Computed values

formula, space group, system, functional, remark, ⁵⁷Fe isotropic HFC constant [MHz], iron-57 axial hyperfine constant (A∥ − A_iso)/2 [MHz]
zinc-blende InP, F-43m, "Fe_In, charge -1, spin 2, about D2d symmetry, nucleus: Fe with 4 P at 2.43 Å, part of the defect and with the most spin", PBEsol on HSE06 geometries, "transition-metal guests' couplings missed their lab check; a mean over unlike nuclei or directions; another electronic state than HSE06's; the orbital term is left out, and may be large", -7.38, -2.02
β-Ga₂O₃, C2/m, "Fe_Ga-Si_Ga complex, charge +1, spin 5/2, on the Ga site with 4 O at a mean 1.84 Å and the Ga site with 6 O at a mean 2.00 Å, about Cs symmetry, nucleus: Fe with 6 O at 1.95 to 2.12 Å, part of the defect and with the most spin", PBEsol on HSE06 geometries, "transition-metal guests' couplings missed their lab check; the orbital term is left out, and may be large", -16.4, -0.01